the elementary step Ru(cyclo[C(CHCH3)CHCHCHCH])(ads) → Ru(ads) + cyclo[C(CHCH3)CHCHCHCH](ads) on the Ru(10-11) surface was studied in harmonic transition-state theory on RPBE//rev-vdW-DF2 (remark: an adsorbate's ring lies on the surface, and has nearly left its metal), where its log10 of the forward rate constant in s⁻¹ (200 °C) equals 7.8, its log10 of the forward rate constant in s⁻¹ (300 °C) equals 8.7 and its log10 of the forward rate constant in s⁻¹ (400 °C) equals 9.3.
CH3C(CH)O* → CH3CCH* + O* on Co/Si-terminated CoSi2(110) was studied in harmonic transition-state theory on rev-vdW-DF2 (remark: this method missed its lab check on barriers), where its log10 of the forward rate constant in s⁻¹ (200 °C) equals 8.0, its log10 of the forward rate constant in s⁻¹ (300 °C) equals 8.8, its log10 of the forward rate constant in s⁻¹ (400 °C) equals 9.4 and its log10 of the backward rate constant in s⁻¹ (300 °C, per site at unit coverages) equals -0.7.